DFT results

When Cu3Au3Nb2Se8 [R3m] is calculated with r2SCANh, the volume is 25.3 Å³ per atom.

We ran MPB, on r2SCAN with the gap of HSE06 on YAgGeTe3 [R3m, rhombohedral] and found that its smallest centre-to-centre separation of a waveguide pair at λ = 1550 nm is 1034 nm.

We ran r2SCAN on Cr3Tc2C4 (01-15) [R3m, rhombohedral] (no spin) and found that its surface energy γ is 3.30 J/m2.

When orthorhombic ruthenium ditelluride is calculated with r2SCAN, the D_calc is 8.53 g/cc, the formation energy with respect to competing phases is -398 meV per atom and the cohesive energy (E_coh) is 4.01 eV/atom. In the lab, RuTe2 (pyrite, Pa-3) shows a density of 9.066 g/cm³.

We ran r2SCAN on CuMgVO4(OH) [P212121] (temperature: 300) and found that its four-phonon (4ph) share of scattering among the phonons responsible for heat transport at room temperature from the Peierls–Boltzmann equation in r2SCAN is 7.7 % and its mean free path above which phonons carry half of the heat at room temperature (Boltzmann transport, r²SCAN) is 27.8 nm.

When Cu2CdGeTe2S2 (0 0 1) [C2, monoclinic] is calculated with r2SCAN, the surface energy γ is 0.40 J/m2.

When YHf3S6 [C2/m, monoclinic] is calculated with r2SCAN+rVV10, the absolute reflectance anisotropy between polarizations at 633 nm is 10 points, the average interband ε_2 from 800 to 2500 nm is 3.1, the volume-normalized absorption cross-section of a small spherical particle in water, averaged over λ = 700–1350 nm is 18.5 μm² per μm³ and the volume-normalized absorption cross-section of a small spherical particle in water, averaged over λ = 400–700 nm is 13.9 μm² per μm³.

We ran r2SCAN on PtGe4As2 [Pnma, orthorhombic] (no spin) and found that its volume is 21.1 Å³ per atom.

We ran r2SCAN on KCaCu2H6 [Fm-3m] and found that its volume is 9.6 Å³ per atom.

When Mg2PdCuSnSb [R3m] is calculated with r2SCAN+rVV10, the lowest plasma energy E_p over electric-field directions is 6.31 eV, the ω_p,mid/ω_p,max (principal values) is 1, the fraction of incident solar radiation absorbed by a flat surface is 35 %, the luminous transmittance in daylight (10 nm film) is 71 %, the −ε_1/ε_2 at 633 nm is 0.88 and the optical reflectivity at a wavelength of 633 nm is 50 %.

When HgCd3Se4 (0 1 0) [Pmn21, orthorhombic] is calculated with r2SCAN+rVV10, the surface energy γ is 0.35 J/m2.

We ran r2SCAN on PbCu2SiTe4 [P3121, trigonal] and found that its ΔH_f is -0.14 eV/atom.